intermediate in the aqueous oxidation of the Si-C bond of Si(OH)2F-CH2SiH3 (a cluster model of SiC or SiCO) by H2O2 with F⁻, 3 further explicit waters, etchant at 1 mol/L, its parts already together, multistep oxidation; at this point: adduct / ωB97M-V/SMD//B3LYP-D4 / Si-C Wiberg bond order (bond to the leaving group): 0.74 / intrinsic atomic orbital charge on the central Si: 1.82 e / intrinsic atomic orbital charge on the leaving C: -1.12 e
first saddle point for aqueous HF2⁻ etching of the Si-C bond of Si(OH)3-CH3, modelling a low-k organosilicate, 2 further explicit waters, etchant at 1 mol/L, associative path; at this point: Si-F forms / ωB97M-V/SMD//B3LYP-D4 / Si-C Wiberg bond order (bond to the leaving group): 0.79 / intrinsic atomic orbital charge on the central Si: 1.82 e / intrinsic atomic orbital charge on the leaving C: -0.93 e / Si-F Wiberg bond order (forming bond): 0.20